Computed values

- InAlO3 (R3m), under 3 GPa pressure: r²SCAN ΔV/V -1.395 %
- Mg2Cd2Hg2TeS5 (C2), +3% uniaxial strain along [010]: MACE-MPA-0 (machine-learned potential) lowest Γ-point phonon frequency excluding acoustic modes (imaginary reported as negative) 10.89 cm-1
- Fe6In5Pb (Immm): HISS total magnetic moment per atom 1.30 μ_B/atom
- ScZr5 (P-62m): PET-OMAD-S (machine-learned potential) mean atomic volume 22.5 Å³ per atom
- Ba2MgCaSe4 (P2/m): GGA-PBEsol E_f -1.79 eV atom⁻¹
- K3Cu3P2 (R-3m): PET-OMAD-S (machine-learned potential) (remark: without LO-TO splitting) ω_max(Γ) 373 cm-1
- GaAl2N3 (I4/mmm), -0.8% (001) biaxial strain: r²SCAN lowest Γ-point phonon frequency excluding acoustic modes (imaginary reported as negative) 208.0 cm-1, lattice thermal conductivity at room temperature, averaged over x, y and z 31.72 W/(m·K), 300 K lattice thermal conductivity (LTC) transverse to the c axis 36.30 W/(m·K), average κ_L at room temperature (isotopically pure) 32.00 W/(m·K)
- In4PN2Sb (Pm): HISS theoretical energy gap 0.00 eV
- Ag2HgGeSe2Te2 (Fmm2), -1.5% [100] uniaxial strain: r²SCAN (remark: without LO-TO splitting) ω_max(Γ) 244 cm-1
- Zr3In (P63/mmc): GGA-PBEsol E_f -0.27 eV atom⁻¹
- RbH2I (Pmmn), in the unit cell of CsH2I: EV93 theoretical energy gap 4.82 eV
- ScNiAs (F-43m), in the unit cell of ScPdAs: SCAN total magnetic moment per atom 0.00 μ_B/atom